Relaxed structures from a DFT study of these cases:
- rutile TiO2 with 1 Sr for Ti and 1 O vacancy in 12 formula units; lowest arrangement found, stress-free
- anatase TiO2 with 1 Sr for Ti and 1 O vacancy in 12 formula units; lowest arrangement found, stress-free
- α-PbO2-type TiO2 with 1 Sr for Ti and 1 O vacancy in 12 formula units; lowest arrangement found, stress-free

They can include metastable forms, forms that only their symmetry keeps from distorting, and reference structures, such as a clean host or a free molecule. Many lattices were held, and may come from another functional. Learned potentials proposed many of the starting structures, and made any amorphous part.

A crystal, started in the rutile structure (23 O, 1 Sr and 11 Ti atoms), relaxed in r2SCAN+rVV10 with the lattice free:
35
Lattice="4.5981 4.5455 0.008 4.6818 -4.6294 -0.0732 0.0628 -0.0785 -9.0283" pbc="T T T"
O 7.903 -1.397 -9.073
Ti 9.088 0.082 -9.05
O 6.109 -3.272 -9.017
O 5.671 -0.991 -7.718
O 3.745 -3.604 -7.587
O 0.865 -0.834 -7.591
O 3.833 0.902 -7.628
Ti 6.73 2.405 -7.595
Ti 2.413 2.257 -7.307
Ti 4.854 -0.15 -6.438
Ti 4.644 -4.472 -6.057
O 8.009 -1.416 -6.146
O 3.165 -1.228 -6.143
O 1.503 1.297 -6.081
O 5.963 1.461 -6.095
O 5.157 -0.602 -4.677
O 3.75 -3.522 -4.639
Ti 2.446 -2.067 -4.6
O 0.833 -0.772 -4.469
Sr 3.434 1.514 -4.158
Ti 6.086 -0.388 -3.169
O 3.082 -1.209 -3.122
O 6.036 1.435 -3.127
Ti 4.792 -4.329 -3.038
O 6.002 -2.956 -2.964
O 7.744 -1.07 -2.987
Ti 2.333 -1.969 -1.57
O 0.849 -0.728 -1.578
O 3.649 1.118 -1.572
O 3.727 -3.477 -1.543
O 5.527 -0.854 -1.471
Ti 6.895 -2.342 -1.298
Ti 4.53 0.248 -0.288
O 3.147 -1.194 -0.087
O 5.976 1.533 -0.11

A crystal, started in the rutile structure (23 O, 1 Sr and 11 Ti atoms), relaxed in LDA with the lattice free:
35
Lattice="4.566 4.4863 0.0143 4.6488 -4.5688 -0.0741 0.0577 -0.0854 -8.9375" pbc="T T T"
Ti 4.472 -4.416 -8.974
O 7.847 -1.386 -8.985
O 6.076 -3.252 -8.909
O 5.628 -0.992 -7.649
O 3.807 0.893 -7.551
O 3.712 -3.554 -7.51
O 0.844 -0.837 -7.514
Ti 6.686 2.352 -7.524
Ti 2.39 2.222 -7.231
Ti 4.803 -0.157 -6.372
O 7.954 -1.402 -6.074
O 3.131 -1.218 -6.094
Ti 4.608 -4.417 -6.003
O 1.51 1.251 -6.011
O 5.915 1.43 -6.012
O 3.736 -3.463 -4.598
Ti 2.403 -2.046 -4.565
O 5.073 -0.581 -4.618
O 0.809 -0.783 -4.411
Sr 3.441 1.52 -4.108
O 3.043 -1.182 -3.095
Ti 6.015 -0.432 -3.121
O 6.008 1.389 -3.077
Ti 4.75 -4.251 -3.018
O 5.963 -2.866 -2.958
O 7.694 -1.034 -2.943
Ti 2.315 -1.952 -1.569
O 0.846 -0.7 -1.562
O 3.631 1.093 -1.582
O 3.719 -3.405 -1.53
O 5.486 -0.87 -1.422
Ti 6.863 -2.328 -1.284
Ti 4.493 0.233 -0.278
O 3.113 -1.173 -0.073
O 5.931 1.507 -0.114

A crystal, started in the rutile structure (23 O, 1 Sr and 11 Ti atoms), relaxed in PBEsol with the lattice free:
35
Lattice="4.5315 4.6608 0.007 4.6125 -4.745 -0.134 0.1217 -0.1391 -8.9744" pbc="T T T"
O 5.945 -3.288 -9.065
O 7.865 -1.51 -9.063
O 5.686 -1.013 -7.679
O 3.714 -3.831 -7.585
O 1.008 -0.878 -7.602
O 3.772 0.805 -7.6
Ti 6.848 2.209 -7.538
Ti 2.417 2.238 -7.275
Ti 4.814 -0.201 -6.421
O 6.075 -3.417 -6.18
Ti 0.158 -0.094 -6.235
O 3.263 -1.397 -6.077
O 5.894 1.501 -6.139
O 3.381 3.157 -6.043
O 5.223 -0.478 -4.599
Ti 2.409 -2.083 -4.506
O 0.908 -0.714 -4.503
O 7.881 0.884 -4.35
Sr 3.326 1.443 -4.087
Ti 6.339 -0.074 -3.281
Ti 4.718 -4.509 -3.197
O 3.096 -1.248 -3.08
O 5.784 1.706 -3.093
O 5.852 -3.151 -2.963
O 7.727 -1.275 -2.975
O 5.564 -0.694 -1.639
O 8.024 0.986 -1.627
Ti 2.272 -2.01 -1.546
O 0.844 -0.699 -1.486
O 3.507 1.139 -1.49
Ti 6.724 -2.293 -1.402
Ti 4.469 0.222 -0.355
Ti 8.927 0.093 -0.265
O 3.208 -1.297 -0.123
O 5.87 1.616 -0.092

A crystal, started in the rutile structure (23 O, 1 Sr and 11 Ti atoms), relaxed in r2SCAN+rVV10 with the lattice free:
35
Lattice="4.5301 4.6554 0.012 4.6015 -4.7304 -0.1075 0.0907 -0.1184 -8.9726" pbc="T T T"
O 5.909 -3.254 -9.031
O 7.831 -1.482 -9.033
O 5.651 -0.974 -7.68
O 0.957 -0.84 -7.563
O 3.733 0.829 -7.574
O 8.186 0.867 -7.553
Ti 6.784 2.263 -7.524
Ti 2.375 2.247 -7.269
Ti 4.796 -0.182 -6.402
Ti 4.686 -4.782 -6.288
O 6.003 -3.357 -6.14
O 3.236 -1.368 -6.068
O 5.855 1.524 -6.107
O 3.328 3.185 -6.027
O 5.224 -0.506 -4.593
Ti 2.402 -2.081 -4.503
O 0.904 -0.706 -4.498
O 7.888 0.876 -4.368
Sr 3.324 1.43 -4.098
Ti 6.329 -0.087 -3.274
Ti 4.714 -4.486 -3.147
O 3.092 -1.242 -3.076
O 5.787 1.695 -3.085
O 5.839 -3.12 -2.944
O 7.723 -1.268 -2.947
O 5.555 -0.692 -1.625
O 8.023 0.992 -1.605
Ti 2.269 -1.999 -1.541
O 0.851 -0.689 -1.481
O 3.502 1.128 -1.493
Ti 6.722 -2.286 -1.377
Ti 4.465 0.228 -0.341
Ti 8.905 0.11 -0.2
O 3.197 -1.289 -0.107
O 5.853 1.628 -0.078

A crystal, started in the rutile structure (23 O, 1 Sr and 11 Ti atoms), relaxed in LDA with the lattice free:
35
Lattice="4.4828 4.614 0.0086 4.5573 -4.6919 -0.1086 0.0954 -0.1166 -8.8723" pbc="T T T"
O 5.846 -3.229 -8.921
O 7.762 -1.477 -8.927
O 5.61 -0.962 -7.601
O 0.95 -0.83 -7.488
O 3.701 0.826 -7.493
O 8.099 0.858 -7.469
Ti 6.724 2.258 -7.473
Ti 2.357 2.232 -7.189
Ti 4.762 -0.164 -6.327
Ti 4.635 -4.732 -6.221
O 5.95 -3.34 -6.066
O 3.217 -1.347 -6.007
O 5.8 1.525 -6.027
O 3.309 3.147 -5.946
Ti 2.362 -2.072 -4.492
O 5.166 -0.482 -4.528
O 0.905 -0.699 -4.447
O 7.805 0.858 -4.33
Sr 3.281 1.403 -4.046
Ti 6.278 -0.079 -3.222
Ti 4.665 -4.461 -3.122
O 3.069 -1.237 -3.055
O 5.717 1.688 -3.048
O 5.78 -3.094 -2.909
O 7.66 -1.271 -2.912
Ti 2.261 -1.988 -1.558
O 5.506 -0.691 -1.599
O 7.921 0.974 -1.607
O 0.847 -0.682 -1.46
O 3.462 1.106 -1.486
Ti 6.663 -2.276 -1.367
Ti 4.424 0.215 -0.33
Ti 8.828 0.104 -0.207
O 3.165 -1.285 -0.091
O 5.785 1.611 -0.086

A crystal, started in the columbite structure (23 O, 1 Sr and 11 Ti atoms), relaxed in PBEsol with the lattice free:
35
Lattice="4.7353 -0.1003 -4.8662 4.5871 5.3373 -0.0245 4.9229 -5.6368 4.9279" pbc="T T T"
Ti 4.768 0.921 -3.888
Ti 7.076 3.538 -3.517
O 5.99 1.938 -2.803
O 5.776 -0.858 -2.735
O 8.111 0.461 -2.087
O 3.602 0.58 -2.146
O 7.973 -2.434 -1.966
O 8.1 3.139 -1.936
Ti 11.828 1.139 -1.569
Ti 9.675 -1.888 -1.258
Ti 4.502 -0.732 -1.338
Ti 7.002 1.526 -1.164
O 1.213 0.511 -0.38
O 5.948 3.152 -0.379
O 5.84 0.252 -0.282
O 11.126 -2.465 -0.213
O 10.755 1.352 -0.139
O 8.706 -3.619 0.056
O 9.098 -0.784 0.088
O 13.272 -1.02 0.401
O 3.448 1.897 0.428
O 3.77 -0.901 0.492
O 8.079 1.744 0.461
Sr 7.109 -1.808 0.952
Ti 9.483 0.732 1.094
Ti 2.242 -1.837 1.268
Ti 4.507 0.749 1.353
O 5.896 1.903 1.963
O 10.755 -0.939 2.085
O 5.863 -3.372 2.449
O 5.787 -0.52 2.617
O 8.463 0.124 2.682
O 8.44 -2.491 2.935
Ti 9.617 -1.317 3.64
Ti 7.269 -3.794 3.695

A crystal, started in the columbite structure (23 O, 1 Sr and 11 Ti atoms), loosely relaxed in r2SCAN+rVV10 with the lattice free:
35
Lattice="4.7356 -0.0963 -4.8743 4.5951 5.3423 -0.0215 4.9105 -5.6212 4.9278" pbc="T T T"
Ti 4.775 0.925 -3.886
Ti 7.082 3.546 -3.53
O 5.991 1.951 -2.804
O 5.775 -0.841 -2.749
O 8.114 0.467 -2.09
O 3.607 0.575 -2.143
O 7.961 -2.416 -1.967
O 8.112 3.145 -1.948
Ti 11.822 1.156 -1.571
Ti 9.664 -1.866 -1.259
Ti 4.506 -0.74 -1.338
Ti 7.006 1.536 -1.166
O 1.221 0.51 -0.374
O 5.952 3.159 -0.381
O 5.844 0.259 -0.287
O 11.119 -2.448 -0.224
O 10.747 1.377 -0.145
O 8.701 -3.602 0.06
O 9.089 -0.766 0.087
O 13.258 -0.991 0.39
O 3.457 1.907 0.426
O 3.772 -0.893 0.493
O 8.077 1.761 0.464
Sr 7.093 -1.789 0.939
Ti 9.488 0.746 1.095
Ti 2.238 -1.832 1.265
Ti 4.508 0.758 1.359
O 5.893 1.917 1.97
O 10.753 -0.911 2.081
O 5.853 -3.362 2.447
O 5.782 -0.507 2.621
O 8.456 0.142 2.679
O 8.435 -2.476 2.929
Ti 9.603 -1.301 3.634
Ti 7.26 -3.786 3.693

A crystal, started in the columbite structure (23 O, 1 Sr and 11 Ti atoms), loosely relaxed in LDA with the lattice free:
35
Lattice="4.7027 -0.0867 -4.8324 4.5636 5.272 -0.0301 4.8602 -5.541 4.8793" pbc="T T T"
Ti 4.742 0.92 -3.851
Ti 7.05 3.505 -3.506
O 5.949 1.932 -2.787
O 5.723 -0.808 -2.738
O 8.044 0.439 -2.089
O 3.572 0.572 -2.141
O 7.888 -2.375 -1.964
O 8.056 3.094 -1.927
Ti 11.716 1.142 -1.567
Ti 9.576 -1.838 -1.267
Ti 4.482 -0.724 -1.338
Ti 6.96 1.514 -1.153
O 1.213 0.494 -0.374
O 5.909 3.109 -0.397
O 5.8 0.252 -0.273
O 11.016 -2.394 -0.221
O 10.654 1.387 -0.142
O 8.618 -3.542 0.022
O 9.013 -0.745 0.074
O 13.156 -0.972 0.367
O 3.415 1.892 0.426
O 3.756 -0.892 0.479
O 7.998 1.746 0.461
Sr 7.042 -1.76 0.935
Ti 9.42 0.74 1.092
Ti 2.234 -1.797 1.24
Ti 4.487 0.742 1.346
O 5.835 1.913 1.938
O 10.657 -0.868 2.038
O 5.786 -3.291 2.43
O 5.753 -0.466 2.604
O 8.392 0.142 2.653
O 8.355 -2.441 2.887
Ti 9.534 -1.269 3.581
Ti 7.199 -3.723 3.663
